First-principles data

With PBEsol, we obtain for YAg2In (110) [Fm-3m] (4.9 Å slab) a work function φ of 3.82 eV.

Calculations on a neutral In vacancy (V_In) in a sheet of InSe2 (24-atom simulation cell) with PBEsol (remark: doubtful) yield a work function φ of 5.34 eV.

Calculations on B-site C (C_B) (9-fold site) in ZrNbB2 [C2] (on 1 of 14 sublattice sites) with MS-PBEl yield a density of states N(E) averaged over approximately EF ± 0.4 eV of 0.351 states/eV per atom.

With PET-OMat-S (machine-learned potential), we obtain for W-site Zr (Zr_W) in hexagonal Laves phase Be2W (on 1 of 12 sublattice sites) a substitutional energy of 1.31 eV.

Calculations on a (100) thin film of CeCoGeH (around 10 angstroms thick, outermost cerium swapped out for yttrium) with r2SCAN yield a work function φ of 3.69 eV.

Calculations on Fe4Pt2Pd3 [C2/m] with LDA (remark: doubtful: it includes the strain energy of another functional's geometry) yield an E_f of -0.01 eV atom⁻¹.

Calculations on CsGdTe4 (100) [P4/nbm] (6.8 Å slab) with r2SCAN yield a surface energy of 0.34 J/m².

With r2SCAN, we obtain for the (100) surface of ZrAg2 [I4/mmm] (5.3 Å film) a mean nearest-neighbour distance of 2.828 angstrom, a film thickness t from the outermost nuclear positions of 3.603 angstrom and a minimum atomic pair distance r_min of 2.773 angstrom.